First-principles data

| formula | case | functional | remark | core-level Ga 2p3/2 binding energy (from the vacuum level of the adsorbate-free surface, calibrated to one measured line) [eV] |
|---|---|---|---|---|
| bare β-Ga2O3(010) | surface Ga atom (bonded to 3 O, and to O of the adsorbate; 0.1 Å below the adsorbate-free surface's top heavy atom) beside intact adsorbed iPrOH, coverage 0.73 per nm² | r2SCAN ΔSCF on r2SCAN+rVV10 geometries | its lab check passed, but had no case like this; the surface is metastable, as it has a lower form; its calibration, in a metal, may not carry over | 1122.94 |
| clean (10-10) surface of GaN | surface Ga atom (bonded to 3 N, and to O of the adsorbate; level with the adsorbate-free surface's top heavy atom) beside intact adsorbed AlMe2(OiPr), adsorbate coverage of 1.01 per nm² | r2SCAN ΔSCF on r2SCAN+rVV10 geometries | its lab check passed, but had no case like this; its calibration, in a metal, may not carry over; at best metastable, as a reacted form is lower | 1121.73 |